Computed values

[DFT (LDA)] cubic niobium phosphide NbP (space group Fm-3m) (remark: doubtful: it includes the strain energy of another functional's geometry): ΔE relative to I41md = 406.1 meV per atom
[rSCAN] WC-type NbN (space group P-6m2) (remark: doubtful: it includes the strain energy of another functional's geometry): ΔE relative to I41md = -33.78 meV per atom